First-principles data

We ran DFT-r2SCAN on the (100) face of HfSiO4 (I41/amd, tetragonal) and found that its E_surf is 1.2 J/m^2.
We ran r2SCAN+rVV10 on the (010) face of Cu2MgSnS4 (Pmn21, orthorhombic) and found that its E_surf is 0.4 J/m^2.
When the (20-21) surface of 6H-SiC (P63mc) is calculated with DFT-r2SCAN (remark: may be polar), the E_surf is 3.6 J/m^2. As measured, SiC (hexagonal, P63mc) has a mean surface energy of 3 J/m².
We ran DFT-PBEsol on the (0001) face of Co2Ni6Cu2H5 (P-3m1, trigonal) and found that its E_surf is 1.4 J/m^2.